bare RuAl (110) substrate, surface Al atom (bonded to 6 Ru and 3 Al, and to F of the adsorbate; level with the adsorbate-free surface's top heavy atom) beside reacted SiF4 (split into F3Si (on Ru) and F (on Al and Ru)), adsorbate coverage of 1.00 per nm² by r2SCAN+rVV10 (remark: other products may be lower) -> length of the shortest aluminum–ruthenium bond 2.50 Å, longest Al–Ru bond length 2.76 Å, Al-Al bond length (min) 2.85 Å, max. Al-Al bond distance 3.00 Å, distance from surface Al to the bonded F atom of the adsorbate 1.77 Å